Calculated properties

K2CaH2Cl2 (P4/mmm) by PBE+D3(BJ) (remark: doubtful) → directional harmonic mean hole mass ⟨1/m_h*⟩⁻¹ 1.658 mₑ
TlPbI3 (Pm-3m) by DFT (PBEsol) → directional harmonic mean hole mass ⟨1/m_h*⟩⁻¹ 0.137 mₑ
D023 ZrAl3, under 15 GPa pressure by r2SCAN meta-GGA → density of states within about 0.2 eV of the Fermi energy 0.237 states/eV per atom
Ge2SbInTe5 (P3m1) by DFT-LDA → average volume per atom 28 Å^3/atom